Calculated properties

r²SCAN+rVV10 predicts that the etch step (*Si)(*SiH)2SiH + I(g) → (*Si)(*SiH)2Si• + HI(g) (I• taking H) on hydrogen-terminated silicon (110) with one Si-H bond per top-layer atom (simulation box with 1.25 nm² in-plane area) (remark: its k-points omit Γ, so the gap may be too wide) has a calculated gap of the thin slab with its surface states (before the step) of 2.07 eV and a calculated gap of the thin slab with its surface states (after the step, with any gaseous product gone) of 1.21 eV.
HSE06-D3(BJ)//r²SCAN+rVV10 gives the reaction Si-O-H* + SiMe3(NMe2) → Si-O-SiMe3* + HNMe2 (next cycle's ligand exchange; following O-H* + SiCl4 → O-SiCl3* + HCl and then O-SiCl3* + H2O → O-SiCl2(OH)* + HCl and then O-SiCl2(OH)* + H2O → O-SiCl(OH)2* + HCl and then O-SiCl(OH)2* + H2O → O-Si(OH)3* + HCl; the grafted Si is bonded to one O of the surface) on α-cristobalite SiO2(101) with 4.9 single silanols per nm² (1.63 nm² cell) a calculated gap of the thin slab with its surface states (before the step) of 7.65 eV, a highest occupied level of the slab (before the step, relative to vacuum) of -8.90 eV, a lowest unoccupied level of the slab (before the step, relative to vacuum) of -1.25 eV, a calculated gap of the thin slab with its surface states (at the transition state) of 5.78 eV, a calculated gap of the thin slab with its surface states (after the step, with any gaseous product gone) of 6.49 eV and a highest occupied level of the slab (after the step, with any gaseous product gone, relative to vacuum) of -7.89 eV.